Calculated properties

formula  space group  case  functional  remark  result  expt.
Ba<sub>2</sub>BiNbO<sub>6</sub>  I4/m, no. 87  Zr<sub>Nb</sub> defect, site fraction 1/4  r²SCAN  -  cell parameter a 6.030 angstrom; cell length c 8.682 angstrom; mean dopant-site bond length (CN = 6) 2.091 angstrom; ΔV/V (per-atom volumes) 0.157 %  -
HfTiMoSi<sub>6</sub>  P2, no. 3  Ta<sub>Ti</sub> defect, site fraction 1/4  r²SCAN  -  cell parameter a 4.755 angstrom; b-axis lattice constant 6.565 angstrom; cell length c 4.772 angstrom; mean dopant-site bond length (CN = 10) 2.709 angstrom; ΔV/V (per-atom volumes) 0.190 %  -
SrAu<sub>2</sub>SnSe<sub>4</sub>  I222, no. 23  -  PBEsol  -  cell parameter a 6.799 angstrom; b-axis lattice constant 7.897 angstrom; cell length c 8.058 angstrom; D<sub>calc</sub> 7.032 g/cm³; mean distance to the closest neighbouring atom 2.564 angstrom; average bond length from Se to its 2 closest atoms 2.514 angstrom  -
ordered Sn<sub>0.4</sub>Ge<sub>0.6</sub>  C2, no. 5  Mn<sub>Sn</sub> defect (next to 2 Ge and 2 Sn), site fraction 1/12  r²SCAN  -  cell parameter a 13.35 angstrom; b-axis lattice constant 6.017 angstrom; cell length c 9.479 angstrom; mean dopant-site bond length (CN = 4) 2.604 angstrom; ΔV/V (per-atom volumes) -1.081 %  -
CuAl2-type Ta2Ni  I4/mcm  Fe substituting for Ni, 1 in 8  r²SCAN  -  cell parameter a 6.172 angstrom; cell length c 4.876 angstrom; mean dopant-site bond length (CN = 10) 2.574 angstrom; ΔV/V (per-atom volumes) -0.085 %  -
AlB2-type TaB2  P6/mmm  -  r²SCAN  -  cell parameter a 3.094 angstrom; cell length c 3.308 angstrom; D<sub>calc</sub> 12.27 g/cm³; mean distance to the closest neighbouring atom 2.002 angstrom; shortest interatomic distance d<sub>min</sub> 1.786 angstrom  a = 3.078 Å (hexagonal), density = 12.6 g/cm³ (AlB2 type, X-ray)
kappa-Zr<sub>9</sub>Mo<sub>4</sub>O<sub>3</sub>  -  F<sub>O</sub> defect, site fraction 1/6  r²SCAN  -  cell parameter a 8.679 angstrom; cell length c 8.503 angstrom; mean dopant-site bond length (CN = 6) 2.383 angstrom; ΔV/V (per-atom volumes) 0.725 %  -
Cu3Au-type NbIr<sub>3</sub>  -  Mg<sub>Ir</sub> defect, 4.17% Mg doping  r²SCAN  -  cell parameter a 3.906 angstrom; mean dopant-site bond length (CN = 12) 2.792 angstrom; ΔV/V (per-atom volumes) 0.502 %  -
RuAlO4  P21/c  N substituting for O (next to 2 Al and 1 Ru), 1 in 24  r²SCAN  doubtful  cell parameter a 5.342 angstrom; b-axis lattice constant 4.504 angstrom; cell length c 5.362 angstrom; mean dopant-site bond length (CN = 3) 1.959 angstrom; ΔV/V (per-atom volumes) -0.258 %  -
Pt4Cu3Al  C2/m  Au substituting for Pt, 1 in 16  r²SCAN  -  cell parameter a 5.632 angstrom; b-axis lattice constant 5.626 angstrom; cell length c 7.447 angstrom; mean dopant-site bond length (CN = 12) 2.718 angstrom; ΔV/V (per-atom volumes) 0.517 %  -
GdVO4  I41/amd  Pt substituting for V, 1 in 6  PBEsol  -  cell parameter a 7.189 angstrom; cell length c 6.396 angstrom; mean dopant-site bond length (CN = 4) 1.874 angstrom; ΔV/V (per-atom volumes) 1.496 %  -
BaPd<sub>4</sub>SnP<sub>2</sub>  P4/mmm, no. 123  -  r²SCAN  -  cell parameter a 4.080 angstrom; cell length c 9.841 angstrom  -